Simulation summary

BaAgO₂(001) (Cmcm), 6.6 Å thick film; PET-OMAD-S (machine-learned potential); surface energy σ: 0.72 J/m²
RhCo (R-3m); PBEsol; total magnetic moment per atom: 1.05 μB per atom